Au1 C2 Si1 Ti4 in P-6m2 was studied in PET-MAD-S 1.6 (machine-learned potential), where its shear modulus (Hill average) equals 83.25 GPa, its Young's modulus (Hill average) equals 211.1 GPa, its elastic constant C11 equals 249.8 GPa, its elastic constant C12 equals 77.19 GPa, its elastic constant C13 equals 112.4 GPa and its elastic constant C33 equals 266.4 GPa.
Co1 Mn8 in I4/mmm was studied in PET-OMat-S (machine-learned potential) (remark: not the ground state), where its shear modulus (Hill average) equals 81.53 GPa, its Young's modulus (Hill average) equals 191.6 GPa, its elastic constant C11 equals 241.0 GPa, its elastic constant C12 equals -25.97 GPa, its elastic constant C13 equals 74.61 GPa and its elastic constant C33 equals 156.9 GPa.
In2 O6 Sn1 Sr1 in R3 was studied in SevenNet-l3i5 (machine-learned potential), where its shear modulus (Hill average) equals 49.06 GPa, its Young's modulus (Hill average) equals 130.3 GPa, its elastic constant C11 equals 216.0 GPa, its elastic constant C12 equals 114.7 GPa, its elastic constant C13 equals 79.96 GPa and its elastic constant C33 equals 174.6 GPa.
Within DFT-PBEsol, Ba4 S7 Se1 Sn2 in P1 is found to have a shear modulus (Hill average) of 14.82 GPa, a Young's modulus (Hill average) of 37.62 GPa, a Poisson's ratio (Hill average) of 0.269, a longitudinal speed of sound in a polycrystal of 3.262 km/s, a transverse speed of sound in a polycrystal of 1.834 km/s and an elastic Debye temperature of 197.0 K.
Mg6 N1 Si2 in Fm-3m was studied in PET-OMAD-S (machine-learned potential), where its shear modulus (Hill average) equals 40.94 GPa, its Young's modulus (Hill average) equals 100.8 GPa, its elastic constant C11 equals 110.7 GPa, its elastic constant C12 equals 38.30 GPa, its elastic constant C44 equals 44.45 GPa and its Poisson's ratio (Hill average) equals 0.231.
Experimentally, SrO (cubic, Fm-3m) has a shear modulus of 59 GPa (293 K, polycrystal average from single-crystal data) and a Young's modulus of 143 GPa (293 K, polycrystal average from single-crystal data). SrO in P63/mmc was studied in PET-OMAD-S (machine-learned potential), where its shear modulus (Hill average) equals 48.67 GPa, its Young's modulus (Hill average) equals 123.0 GPa, its elastic constant C11 equals 158.0 GPa, its elastic constant C12 equals 68.72 GPa, its elastic constant C13 equals 24.36 GPa and its elastic constant C33 equals 233.2 GPa.
Within PET-OMat-S (machine-learned potential), Ga3NPAs in P3m1 is found to have a shear modulus (Hill average) of 43.35 GPa, a Young's modulus (Hill average) of 110.0 GPa, an elastic constant C11 of 133.1 GPa, an elastic constant C12 of 50.67 GPa, an elastic constant C13 of 41.92 GPa and an elastic constant C33 of 179.8 GPa.
PbSn3Se2S2 in Cmmm was studied in DFT (LDA), where its shear modulus (Hill average) equals 34.10 GPa, its Young's modulus (Hill average) equals 86.79 GPa, its highest zone-centre vibration of the computed cell equals 213.3 cm⁻¹, its Poisson's ratio (Hill average) equals 0.273, its longitudinal speed of sound in a polycrystal equals 4.085 km/s and its transverse speed of sound in a polycrystal equals 2.284 km/s.
Within PET-OMat-S (machine-learned potential), C1 Hf2 N3 V2 in Cmmm is found to have a shear modulus (Hill average) of 150.3 GPa, a Young's modulus (Hill average) of 373.6 GPa, a Poisson's ratio (Hill average) of 0.243, a longitudinal speed of sound in a polycrystal of 6.653 km/s, a transverse speed of sound in a polycrystal of 3.877 km/s and an elastic Debye temperature of 582.0 K.
Within MACE-MPA-0 (machine-learned potential), B6 Mo2 Nb3 W1 in C2 is found to have a shear modulus (Hill average) of 191.0 GPa, a Young's modulus (Hill average) of 481.5 GPa, a Poisson's ratio (Hill average) of 0.261, a longitudinal speed of sound in a polycrystal of 8.057 km/s, a transverse speed of sound in a polycrystal of 4.584 km/s and an elastic Debye temperature of 683.1 K.
Ba1 Ca1 O6 Ra1 Se1 in F-43m was studied in vdW-DF2, where its shear modulus (Hill average) equals 61.57 GPa, its Young's modulus (Hill average) equals 153.0 GPa, its elastic constant C11 equals 176.8 GPa, its elastic constant C12 equals 60.15 GPa and its elastic constant C44 equals 63.83 GPa.
Within MACE-MPA-0 (machine-learned potential), C4 Nb1 Ta1 V2 in Pmm2 is found to have a shear modulus (Hill average) of 182.9 GPa, a Young's modulus (Hill average) of 460.2 GPa, a Poisson's ratio (Hill average) of 0.258, a longitudinal speed of sound in a polycrystal of 8.076 km/s, a transverse speed of sound in a polycrystal of 4.611 km/s and an elastic Debye temperature of 702.8 K.